1. Al4Te2SeS [P3m1]: PBE+D3(BJ) electron effective mass m* 0.44 m0
2. Zr3Ti3Hg2 [R32], -1% biaxial strain in the (10-10) plane: PET-OMat-S (machine-learned potential) average volume per atom 20 A^3/atom